First-principles data

compound; space group; method; average Bader volume of Mg [Å3]; average Bader volume of V [Å3]; average Bader volume of O [Å3]
Mg3V2O8; Cmce, no. 64; DFT (r2SCAN); 4.6; 7.3; 14.3